## thermal ALD of CuAl2 on Al/Cu-terminated θ-CuAl2(101) from Cu(dmap)2, then Al(CH3CH(CH2)CH3)3, doses: 10 Pa for 2 s then 100 Pa for 10 s, with 5 s purges, dmap: 1-dimethylamino-2-propoxide
a mean-field microkinetic model on optB88-vdW//rev-vdW-DF2 (worse than guessing on published processes) results
remark: this model missed its lab check; the precursor already loosens a ligand as it lands; the model has no sink for the precursor's carbon, so any that stays limits growth; saturation is unsure, as dense layers rebuild the surface; no growth of CuAl2, with solid C favoured; that may be false, as this functional puts deposition too far uphill; the co-reactant alone keeps depositing its own metal
net Al growth per cycle (100 °C): 0.00 atoms/nm²
net Cu growth per cycle (100 °C): 0.00 atoms/nm²

## thermal ALD of TiAl on Al-terminated γ-TiAl(110) from Ti(N(CH3)2)3Cp, then Al(C2H5)3, doses: 10 Pa for 2 s then 100 Pa for 10 s, with 5 s purges
a mean-field microkinetic model on RPBE//rev-vdW-DF2 (worse than guessing on published processes) results
remark: this model missed its lab check; the model has no sink for the precursor's carbon, so any that stays limits growth; no growth of TiAl, with solid TiC favoured; that may be false, as this functional puts deposition too far uphill
net Al growth per cycle (100 °C): 0.00 atoms/nm²
net Ti growth per cycle (100 °C): 0.00 atoms/nm²

## thermal ALD growth of NiAl on the Al-terminated NiAl(100) surface from sequential pulses of the diazadiene complex Ni(iPr-dad)2 and then Al(CH3)3, doses: 10 Pa for 2 s then 100 Pa for 10 s, with 5 s purges, iPr-dad: 1,4-diisopropyl-1,4-diazabutadiene
a mean-field microkinetic model on optB88-vdW//rev-vdW-DF2 (worse than guessing on published processes) results
remark: this model missed its lab check; the model has no sink for the precursor's carbon, so any that stays limits growth; the cycles deposit an excess of the co-reactant's metal, with solid C favoured; the co-reactant alone keeps depositing its own metal
net Al growth per cycle (400 °C): 2.8 atoms/nm²
net Ni growth per cycle (400 °C): 0.00 atoms/nm²